Computed values

compound, symmetry, system, theory, remark, result
cubic ordered Ga₀.₂₅Al₀.₇₅P, "P4̄3m, no. 215", "Ce on the Ga site, atomically ordered alloy, each species in equilibrium with its pure elemental phase", r2SCAN with HSE06 band edges, not converged with the cell's size; not checked against measurements, formation energy with Fermi level in mid gap 0.22 eV; most stable charge with Fermi level in mid gap 0.00 e
cubic ordered Mg₀.₇₅Cd₀.₂₅Te, "P4̄3m, no. 215", "Pd on the Cd site, atomically ordered alloy, each species in equilibrium with its pure elemental phase", HSE06, a hybrid suits this metal reservoir poorly; not checked against measurements, formation energy with Fermi level in mid gap 1.69 eV; most stable charge with Fermi level in mid gap -1 e; formation energy with Fermi level at valence band top (charge +1) 1.46 eV; formation energy with Fermi level at valence band top (charge 0) 1.82 eV; formation energy with Fermi level at valence band top (charge -1) 3.06 eV; formation energy with Fermi level at valence band top (charge -2) 5.49 eV